Computed values

orthorhombic AgRb3F4 [Pmn2_1, no. 31]
functional: r²SCAN + SOC
valence-band spin-splitting energy: 0.00 meV
spin splitting ΔCB: 0.00 meV